Calculations on Al-covered Co(0001) surface (atomic Al adlayer) (0.85 nm² of surface per periodic cell) with rev-vdW-DF2 yield a work function of the adsorbate-covered surface at 1.2 per nm² of 4.75 eV, an average net Bader charge on each adsorbate at 1.2 nm^-2 of 0.88 e, a work function of the adsorbate-covered surface at 9.4 per nm² of 4.64 eV, a work function of the adsorbate-covered surface at 11.8 per nm² of 4.56 eV, a work function of the adsorbate-covered surface at 14.1 per nm² of 4.57 eV and a work function of the adsorbate-covered surface at 15.3 per nm² of 4.43 eV.
With PBE0-D3(BJ)/SMD//B3LYP-D4, we obtain for the aqueous cleavage of the Ga-As bond of GaCl2(H2O)-AsH2 (a cluster model of GaAs) by OH⁻ (3 further explicit waters, etchant at 1 mol/L, hydrolysis) (remark: this method missed its lab check; includes the metal's uptake of water; the metal may hold too few waters) a ΔGRC relative to isolated reactants (T = 25 °C) of -61.2 kJ mol⁻¹, a Gibbs energy of the first transition state relative to the separated reactants (Ga-As breaks, 25 °C) of 49.2 kJ/mol, a Gibbs energy of the intermediate relative to the separated reactants (with the bond broken and no new group other than water on the metal, 25 °C) of 20.6 kJ/mol and a Gibbs free energy of the product complex relative to the separated reactants at 25 °C of -48.2 kJ mol⁻¹.
With dielectric-dependent range-separated hybrid r2SCAN, we obtain for an adatom of Au on free-standing monolayer 1T-ZrS2 (remark: a shallow level, mostly set by the cell's size; depends on the cell's size; such values missed their lab check) a transition level ε(+/0) measured from the VBM of 2.19 eV, a transition level ε(+/0) measured down from the CBM of 0.67 eV and an ε(+1/0) vs. vacuum of -5.31 eV.
Calculations on monoclinic (P21/c) Hf0.5Zr0.5O2 with Se on 3.12% of the anion sites (unstressed, disorder represented by a single Hf16Zr16O62Se2 quasirandom cell) with r2SCAN+rVV10 yield a β angle of 98.9 deg and an average volume per cation of 35.07 Å³.
Calculations on tantalum incorporated on the hafnium sublattice (Ta_Hf) in ferroelectric orthorhombic HfO2 (total spin moment of 1 μB in the 0 charge state and 2 μB in the -1 charge state) with DD-r2SCAN (remark: such barriers missed their lab check, and real ones can be far lower) yield a classical e⁻ capture barrier (CCD curve crossing, q_initial = 0) of 0.09 eV and a Marcus electron-capture barrier, q = 0 of 0.06 eV.
Calculations on a C atom (in C2H6InO3; bonded to 3 H and In) of the adsorbed product of the step O-InMe2* + O3 → O-InMe(OOOMe)* (earlier: InMe3 binds at O-H and loses Me as CH4) on α-cristobalite SiO2(101) with 4.9 single silanols per nm² (coverage 0.61 per nm²) with r2SCAN on r2SCAN+rVV10 geometries (remark: the product may have lower forms) yield an initial-state Bader charge of C (no core hole) of -0.40 e, a Bader charge on core-ionised C, counting the hole's positive charge of -1.20 e and a core-hole-induced increase in the adsorbate's Bader electron count (overestimates CT) of 0.14.
Calculations on Sn in place of one Ru atom 2.3 Å below the stepped Ru(10-15) surface with BEEF-vdW on rescaled rev-vdW-DF2 geometries (remark: the same calculation in rev-vdW-DF2 missed its lab check on pure metals) yield a substitution energy referenced to solid α-Sn and solid Ru of 0.49 eV and a segregation energy ΔE_seg referenced to a like site 3.9 Å beneath the surface (negative values favour this site) of -0.11 eV.
With DFT-r2SCAN, we obtain for Ni3Bi2S2 in C2/m (DFT structure at the r2SCAN level, a axis longest and c shortest) a ρ×λ figure of merit (constant mean free path, from the isotropic average of the conductivity tensor) of 21.5 ×10⁻¹⁶ Ω m².